PET-OMAD-S (machine-learned potential) run on 1T-HfSe2 (space group P-3m1), P substituting for Se, 1 in 18 (remark: doubtful: it includes the strain energy of another functional's geometry) finished: ΔE_sub = 1.8 eV